{"formula": "Si", "sg": "#227", "case": "B on an interstitial site at the 90° Lomer dislocation, Burgers vector 1/2⟨110⟩, line along ⟨110⟩, glide plane (001), core structure: 5/7 ring, one defect per 15.4 Å of line", "xc": "HSE06 on r2SCAN geometries", "remark": "not checked against measurements; the crystal between the cell's cores is strongly sheared", "most stable charge state (at the core, Fermi level at mid-gap) [e]": -1, "most stable charge state (in the bulk, Fermi level at mid-gap) [e]": 1, "transition level above the bulk valence band (0/-1, at the core) [eV]": 0.39, "transition level above the bulk valence band (+1/-1, in the bulk) [eV]": 0.89}